Calculated properties

r2SCAN+SOC run on ordered Hf0.5Ti1.5Al (space group #164), Nb incorporated on the Hf sublattice, substituted fraction x = 1/6 (remark: doubtful: it includes the strain energy of another functional's geometry) finished: substitution energy = 0.01 eV
r2SCAN run on GaTiMg2 (space group #123), Sc incorporated on the Ti sublattice, substituted fraction x = 1/8 finished: substitution energy = -0.61 eV
r2SCAN run on In5CuNi6 (space group #187), Ga incorporated on the In sublattice (site 2 of 4), substituted fraction x = 1/15 finished: substitution energy = -0.36 eV
LDA run on Ga3In3S2Te4 (space group #8), Zn incorporated on the Ga sublattice (site 2 of 3), substituted fraction x = 1/9 finished: substitution energy = 0.67 eV
r2SCAN run on NH4At (space group P-43m), O substituting for N, 1 in 8 finished: substitution energy = 3.91 eV
HSE06+D3(BJ) run on TiSe2 (space group C2/m), Nb substituting for Ti, 1 in 12 (remark: doubtful: it includes the strain energy of another functional's geometry) finished: substitution energy = 1.35 eV
PBEsol run on Ca2SnO4 (space group Pbam), Pb substituting for Ca, 1 in 8 finished: substitution energy = 4.64 eV
rVV10 run on MoO3-II, In incorporated on the Mo sublattice, substituted fraction x = 1/8 finished: substitution energy = 7.67 eV
r2SCAN run on Pd2PtY3Mg3 (space group #157), Zn incorporated on the Mg sublattice, substituted fraction x = 1/9 finished: substitution energy = -0.10 eV
PBEsol run on CuNiCo4 (space group #146), Al incorporated on the Co sublattice (next to 6 Co, 3 Cu and 3 Ni), substituted fraction x = 1/16 finished: substitution energy = -1.07 eV
MACE-MPA-0 (machine-learned potential) run on GaRh2Mn (space group #123), Li incorporated on the Ga sublattice, substituted fraction x = 1/8 finished: substitution energy = 0.92 eV
SG4 run on Al2O3 (space group #60), In incorporated on the Al sublattice, substituted fraction x = 1/16 (remark: doubtful: the cell isn't fully relaxed) finished: substitution energy = 4.33 eV